Within r²SCAN, SrRh4Si3 (P4/mmm, #123) (remark: without LO-TO splitting) is found to have a highest-frequency Γ mode without LO–TO splitting of 376 cm-1.

Within r²SCAN, SrGa2Sb2O7 (R32, #155) (remark: without LO-TO splitting) is found to have a highest-frequency Γ mode without LO–TO splitting of 889 cm-1.

BaSrRu2O8 (R-3, #148) was studied in r²SCAN (remark: without LO-TO splitting), where its highest-frequency Γ mode without LO–TO splitting equals 851 cm-1.

Within PBEsol+U, calcite-type VBO3 (remark: without LO-TO splitting) is found to have a highest-frequency Γ mode without LO–TO splitting of 1202 cm-1.

Within r²SCAN, KHSi2O5 (Pnma, #62) (remark: has imaginary modes; without LO-TO splitting) is found to have a highest-frequency Γ mode without LO–TO splitting of 1458 cm-1.

Within r²SCAN, Nb3Si (I-4) (remark: without LO-TO splitting) is found to have a highest-frequency Γ mode without LO–TO splitting of 403 cm-1.

CaMg6VO8 (P4/mmm, #123) was studied in r2SCAN+U (remark: without LO-TO splitting), where its highest-frequency Γ mode without LO–TO splitting equals 641 cm-1.

Within r²SCAN, Sr2TiO(PO4)2 (Cc, #9) (remark: without LO-TO splitting) is found to have a highest-frequency Γ mode without LO–TO splitting of 1138 cm-1.

Within r2SCAN+rVV10, NpCl4 (I41/amd) (remark: without LO-TO splitting) is found to have a highest-frequency Γ mode without LO–TO splitting of 319 cm-1.

Within r²SCAN, Be4TeO7 (F-43m, #216) (remark: without LO-TO splitting) is found to have a highest-frequency Γ mode without LO–TO splitting of 986 cm-1.

Within r2SCAN+rVV10, Ba4ZrSe6 (R-3c, #167) (remark: without LO-TO splitting) is found to have a highest-frequency Γ mode without LO–TO splitting of 193 cm-1.

BaYZn3GaO7 (P6_3mc, #186) was studied in r²SCAN (remark: has imaginary modes; without LO-TO splitting), where its highest-frequency Γ mode without LO–TO splitting equals 685 cm-1.

Within r2SCAN+U, AgFeV2O7 (P-1, #2) (remark: without LO-TO splitting) is found to have a highest-frequency Γ mode without LO–TO splitting of 970 cm-1.

Within r²SCAN, Ba2Ti6O11N2 (Cm) (remark: without LO-TO splitting) is found to have a highest-frequency Γ mode without LO–TO splitting of 861 cm-1.

Within r2SCAN+U, MgFe2PdO6 (R3, #146) (remark: without LO-TO splitting) is found to have a highest-frequency Γ mode without LO–TO splitting of 636 cm-1.

Within r2SCAN+rVV10, BaSrMgP2 (Cmc21) (remark: without LO-TO splitting) is found to have a highest-frequency Γ mode without LO–TO splitting of 302 cm-1.